Formula, Space group, System, Theory, Remark, Result
delafossite copper gallium oxide, R-3m, sheared by +3.38% between the [1-100] and [0001] axes, PBEsol+D3, -, energy relative to the unstrained structure 0.865 meV per atom; shear stress component 0.705 GPa
C6H14Fe2N4O4Te2, P-1, -, HISS, doubtful, effective mass of electrons 6.34 m_e
AgCrP2S6, P2/c, +2.4% uniaxial strain along [001], LAK, not the ground state, magnetic moment 0.30 Bohr magnetons per atom
In3Al3P5Sb, P3m1, (10-10) plane strained biaxially by -1.5%, PBEsol, -, calculated E_g 0.00 eV
BaLaFeSbO6, Cm, -, r²SCAN, -, density 6.818 g/cm^3; average nearest-neighbor distance 2.107 Å; cell parameter a 9.935 Å; unit-cell parameter b 5.757 Å; lattice parameter c 5.701 Å; conventional unit-cell parameter β 124.8 deg
BaCa6, R-3, -, r²SCAN, -, density of states within about 0.2 eV of the Fermi energy 1.411 states/eV per atom
Hg2Cd3Se3Te2, Cm, -, TM, doubtful: it includes the strain energy of another functional's geometry, formation energy from the elements -0.29 eV per atom
TaRh2Al5, I4/mmm, -, BLYP, -, calculated E_g 0.00 eV